Calculated properties

We ran transition-state theory on rev-vdW-DF2//r²SCAN+rVV10 on the reaction Ti(NMe2)4 → Ti(NMe2)3* + NMe2* (Ti(NMe2)4 = tetrakis(dimethylamido)titanium) at a full inhibitor layer of acetylacetone (enol) (bound by Hacac → C5H7O2* + ½ H2; 2.5 per nm²), less one molecule per cell, on clean Ru(0001) (1.57 nm² cell, gas at 10 Pa) (remark: not checked against measurements; a product has no bond to the surface, and might desorb; from a constrained structure, not a true saddle; the inhibitors move aside, over an unknown barrier; the product can fall back, so it assumes a further step that takes 1 s; with estimated vibrations) and found that its log10 of the net rate per site in s⁻¹, ignoring competing reactions (150 °C) is -26.3, its log10 of the net rate per site in s⁻¹, ignoring competing reactions (250 °C) is -25.2 and its log10 of the net rate per site in s⁻¹, ignoring competing reactions (350 °C) is -24.4.

When Cl atom adsorbed on an otherwise clean β-Ga2O3(010) slab (coverage 0.73 per nm²) is calculated with r²SCAN+rVV10 (remark: the gap nearly closes, so it's sensitive to the cell and method; the surface is metastable, as it has a lower form), the shortest bond from adsorbate Cl to surface Ga is 2.34 Å.

When the band of the rock of NH2 bonded to two Hf (4 modes per cell) on aminated monoclinic HfO2(001), with 3.8 bridging NH2 and 3.8 bridging OH per nm² (1.1 nm² cell) is calculated with r²SCAN+rVV10 (remark: such values missed their lab check in r2SCAN+rVV10), the harmonic wavenumber of the band's lowest mode is 584 cm-1 and the harmonic wavenumber of the band's highest mode is 590 cm-1.

When a Zr atom (bonded to 7 O at 2.00 to 2.48 Å; 3.0 Å into the amorphous ZrO2 from the electrode's outer plane) in a stack of amorphous ZrO2 capacitor with TiN(001) electrodes is calculated with PBEsol ΔSCF on r²SCAN geometries (remark: atoms' shifts narrowly missed their lab check; one small model of the interface; the stack has a lower, rebuilt form; a final state screened by an electron from the metal, up to 1 eV under the poorly screened one; the oxide's binding energies are probably too high), the difference of the Zr 3d binding energy from that of gaseous ZrF4 (the solid's counted from the Fermi level, and the gas's from the vacuum level) is -8.69 eV.

We ran PBE0-D3(BJ)//ωB97X-D3(BJ) on gaseous P(OH)2 (name: dihydroxophosphorus) (remark: not checked against measurements; a ground state's spin is unsure) and found that its adiabatic electron affinity (the anion is in loosely held pieces) is 0.60 eV and its anion vertical detachment energy (the anion is in loosely held pieces) is 1.97 eV.

We ran BEEF-vdW on rescaled rev-vdW-DF2 geometries on a single Zn-for-Ni substitution 0.5 Å under the mixed Ni–Si termination of NiSi(111) (axes b < a < c) (remark: the same calculation in rev-vdW-DF2 missed its lab check on pure metals) and found that its substitution energy (Zn taken from solid Zn, Ni returned to ferromagnetic solid Ni) is 0.64 eV and its segregation energy (from the like site 4.0 Å deep, negative if this site is favored) is -1.37 eV.

We ran optB88-vdW//rev-vdW-DF2 on the surface reaction Ti(CH3)2* + H* → Ti(CH3)* + CH4* on the Si-terminated (111) surface of C54 TiSi2 (remark: the same calculation in rev-vdW-DF2 missed its lab check; a lower path, on which other bonds change too, may exist) and found that its activation barrier from the separately adsorbed reactants is 0.91 eV.

We ran r²SCAN with semicore states on an In atom (bonded to 5 O at 2.07 to 2.19 Å) in amorphous In-Ga-Zn oxide (In:Ga:Zn = 1:2:1) (defect-free, quenched sample 2) (remark: such values missed their lab check, which had only other elements; a learned potential made the glass) and found that its quadrupole coupling C_Q of ¹¹⁵In is -239 MHz.

When gallium-site cadmium neighboring gallium-site silicon (CdGa–SiGa) in GaN (gallium nitride) (net spin 1 μB at charge +1 and 0 μB at charge 0) is calculated with DD-r²SCAN, the transition level above valence band (+1/0) is 0.36 eV and the transition level below conduction band (+1/0) is 3.33 eV.

We ran rev-vdW-DF2 on the decomposition of NH3* to NH2* + H* on the (110) surface of molybdenum precovered with ethylbenzene at 1.7 molecules per square nanometer (1.75 nm² cell, PhEt: ethylbenzene) (remark: this method missed its lab check on clean surfaces' barriers; the search may have missed a lower arrangement of the layer) and found that its activation barrier from the adsorbed reactant is 0.68 eV and its reverse activation barrier from the separately adsorbed products is 1.65 eV.

When the reaction Mo(CO)6 → Mo(CO)5* + CO* at a full inhibitor layer of aniline (bound by aniline → C6H6N* + ½ H2; 2.0 per nm²), less one molecule per cell, on bare W(110) (1.48 nm² cell, gas at 10 Pa) is calculated with transition-state theory on r²SCAN+rVV10 (remark: not checked against measurements; from a constrained structure, not a true saddle; other bonds change too; with estimated vibrations), the log10 of the net rate per site in s⁻¹, ignoring competing reactions (150 °C) is 4.2, the log10 of the net rate per site in s⁻¹, ignoring competing reactions (250 °C) is 4.2 and the log10 of the net rate per site in s⁻¹, ignoring competing reactions (350 °C) is 4.1.

We ran B3LYP-D4/C-PCM on the second intermediate in the aqueous cleavage of the Ge-O bond of GeF3-OGe(OH)3 (a cluster model of GeO2) by F⁻ (3 further explicit waters, etchant at 1 mol/L, associative path; at this point: adduct) and found that its Ge-O distance (bond to the leaving group) is 1.829 Å.

When the reaction O-H* + Ru(EtCp)(NC4H4) → O-Ru(EtCp)* + pyrrole (Ru(EtCp)(NC4H4) = (ethylcyclopentadienyl)(pyrrolyl)ruthenium) at a full inhibitor layer of bis(dimethylamino)dimethylsilane (bound by SiMe2(NMe2)2 + H* → SiC4H12N* + C2H7N; 2.1 per nm²), less one molecule per cell, on amorphous SiO2 with 4.1 OH per nm² (1.45 nm² cell) is calculated with optB88-vdW//r²SCAN+rVV10 (remark: not checked against measurements; one patch of a glass that a learned potential made; the reference layer relaxed to a lower form; the slab has a lower form), the reaction energy (from the separated reactants to the adsorbed products) is -0.40 eV and the reaction energy (from the separated reactants to the separated products) is 0.82 eV.

When a surface Rh atom (bonded to 9 Rh, and to C of the adsorbate; 0.1 Å above the adsorbate-free surface's top heavy atom; one of 3 alike) beside intact adsorbed CF on clean Rh(111) (coverage 1.01 per nm²) is calculated with PBEsol ΔSCF on r²SCAN+rVV10 geometries (remark: its lab check passed, but had no case like this), the core-level Rh 3d5/2 binding energy (from the Fermi level, calibrated to one measured line) is 307.04 eV and the core-level Rh 3d5/2 binding-energy shift (relative to the substrate's own line) is -0.18 eV.

When an O atom (bonded to 2 Ga and 1 Zn; 3.66 Å from the defect) at an O vacancy holding one H (charge -1; as H on metal; the missing O was bonded to 1 Ga and 3 Zn; nearest metals Zn at 2.0 Å, Ga at 2.2 Å, Zn at 2.5 Å, Zn at 2.5 Å and Zn at 2.7 Å) in InGaZnO4 in a low-density amorphous state at 5.53 g/cm³ is calculated with HSE06 on r²SCAN geometries (remark: such values missed their lab check; a learned potential made the glass; it may ionize in a larger cell; metals trap two of the electrons, and in HSE06 such forms are almost never as stable as charge +1), the quadrupole coupling C_Q of ¹⁷O is 5.28 MHz.

We ran hybrid DFT (HSE06) on a vacancy of Ti in anatase TiO2 [I41/amd] (charge -3, spin 1/2, about C2v symmetry, nucleus: Ti with 6 O at 1.80 to 2.16 Å, 1.98 Å from the atom with the most spin, mean of 2 alike) (remark: this charge is never the stable one) and found that its isotropic ⁴⁷Ti hyperfine coupling a is 4.52 MHz, its axial ⁴⁷Ti hyperfine coupling b (A∥ = a + 2b) is -0.17 MHz, its quadrupole coupling eQVzz/h of ⁴⁷Ti is -15.6 MHz, its field-gradient asymmetry η is 0.71, its net spin on the atom (in its Voronoi cell) is -0.027 electrons and its net s spin on the atom (in its PAW sphere) is -0.002 electrons.